[HSEsol] NaBi7Cu7RuO8Se8 (Pm) (remark: the magnetic order is undecided): largest local moment = 2.46 μ_B, magnetization = 0.00 T
[r²SCAN] UReB4 (P-3m1) (remark: the magnetic order is undecided): largest local moment = 1.06 μ_B, magnetization = 0.00 T, abs(P(EF)) = 0.00 %, energetic preference for ferromagnetism over the lowest-lying alternative ordering = -0.9 meV per magnetic atom